Computed values

We ran LAK on r2SCAN geometries on an O atom (bonded to 2 In, 1 Ga and 1 Zn; 2.91 Å from the defect) at an O vacancy holding two H (charge +2; as one H on metal and a hydroxyl; the missing O was bonded to 2 In and 1 Zn; nearest metals In at 2.0 Å, In at 2.1 Å, Zn at 2.3 Å, In at 3.2 Å and Zn at 3.3 Å) in amorphous multicomponent oxide with In, Ga and Zn cations in a mole ratio of 5:1:3 (remark: such values missed their lab check; a learned potential made the glass) and found that its C_Q(¹⁷O) is -1.04 MHz. We ran RPBE-D3//r2SCAN+rVV10 on 1,2,4-triazole adsorbed on Si(100)-(2×1), with one Cl on each dimer atom (coverage 0.85 per nm², intact) (remark: not checked against measurements) and found that its adsorption energy E$_{ads}$ (negative = exothermic) is -0.24 eV. We ran LAK on r2SCAN geometries on an O atom (neighbours In at 2.10 Å (which has 6 O), In at 2.10 Å (6 O), Zn at 2.14 Å (5 O), In at 2.18 Å (4 O); 2.84 Å from the defect) at an O vacancy holding one H (charge 0; as H on metal; the missing O was bonded to 2 In and 1 Zn; nearest metals In at 2.0 Å, In at 2.0 Å, Zn at 3.0 Å, Zn at 3.3 Å and In at 3.7 Å) in amorphous indium-zinc oxide (2:1 In:Zn) (remark: not checked against measurements; a learned potential made the glass; it may ionize in a larger cell; this form is never the stable one in HSE06) and found that its isotropic hyperfine interaction constant of the ¹⁷O nucleus is -77.0 MHz, its oxygen-17 principal hyperfine parameter A of smallest magnitude is -64.0 MHz, its ¹⁷O hyperfine tensor eigenvalue of second-largest magnitude is -64.0 MHz and its largest-magnitude principal value of the ¹⁷O hyperfine tensor is -103 MHz. When H2 adsorbed on TiN(111), with a full layer of F in the places of the next N (0.93 nm² cell) is calculated with r2SCAN+rVV10, the adsorption-induced change in cell dipole moment, positive with the positive end outward is 0.00 e Å, the Φ(with adsorbate) − Φ(without adsorbate) is 0.00 eV, the ZPE correction to E$_{ads}$ is 0.03 eV and the adsorption entropy ΔS$_{ads}$ at 250 °C and 1 bar, harmonic approximation is -45 J/(mol K).